compound & symmetry & functional & remark & highest phonon wavenumber at q = 0 (without LO–TO splitting) [cm⁻¹] \\
\hline
Ag$_{3}$BiS$_{4}$ & I$\bar{4}$2m & r²SCAN & without LO-TO splitting & 260 \\
Cd3HgZn3Te7 & R3m & GGA-PBEsol & without LO-TO splitting & 191 \\
Li$_{2}$ZrO$_{3}$ & Cmmm & WC & without LO-TO splitting & 629 \\
Th$_{4}$N$_{4}$I$_{3}$Br & I4mm & PET-MAD-S 1.6 (machine-learned potential) & without LO-TO splitting & 651 \\